{"compound": "Te4O9", "space_group": "R-3, no. 148", "system": "Li-for-Te substitution (6-fold site), 1 in 8", "method": "r2SCAN+rVV10", "total spin moment per cell [μB]": 0.999, "maximum local spin moment [μB]": 0.062}
{"compound": "AgPt2B", "space_group": "R3m, no. 160", "system": "(11-20)-oriented surface, 9.1 Å film", "method": "r2SCAN+rVV10", "remark": "doubtful: it includes the strain energy of another functional's geometry", "specific surface energy [J/m²]": 1.69}